First-principles data

Compound & System & Theory & Remark & Result \\
\hline
HfO$_{2}$($\bar{1}$11) (monoclinic, clean surface) & surface Hf atom (bonded to 7 O, and to O of the adsorbate; 1.5 Å below the adsorbate-free surface's top heavy atom) beside reacted H2O2 (split into HO2 (on Hf) and H (on O)), coverage = 0.76/nm2 & r2SCAN+rVV10 & other products may be lower & min. Hf-O bond distance 2.05 Å; longest Hf–O bond length 2.26 Å; Hf–O bond length to the adsorbate 2.65 Å \\
α-cristobalite SiO$_{2}$(101) surface with 4.9 single silanol groups per nm² & Hf atom (in C2H8GaHfO3; bonded to 3 O, and to 2 O of the surface) of the adsorbed product of the step Hf-O-H* + GaMe3 → Hf-O-GaMe2* + CH4 (earlier: HfCl4 binds at O-H and loses Cl as HCl, then H2O replaces the grafted group's Cl with OH, releasing HCl (three times)), coverage = 0.61/nm2 & r2SCAN+rVV10 & the product may have lower forms & min. Hf-O bond distance 1.95 Å; longest Hf–O bond length 2.03 Å; shortest Hf–O bond length to the surface 1.94 Å; longest Hf–O bond length to the surface 2.29 Å; vertical distance above the highest heavy atom of the adsorbate-free surface 1.1 Å \\
hydroxylated alpha-phase Al$_{2}$O$_{3}$ (0001) with 15.3 × 10¹⁴ bridging OH groups per cm² & Hf atom (in C12H27HfO3; bonded to 3 O, and to 3 O of the surface) of the adsorbed product of the step O-H* + Hf(OtBu)4 → O-Hf(OtBu)3* + tBuOH, coverage = 0.73/nm2 & r2SCAN+rVV10 & the product may have lower forms & min. Hf-O bond distance 1.94 Å; longest Hf–O bond length 2.01 Å; shortest Hf–O bond length to the surface 2.07 Å; longest Hf–O bond length to the surface 2.33 Å; vertical distance above the highest heavy atom of the adsorbate-free surface 1.7 Å \\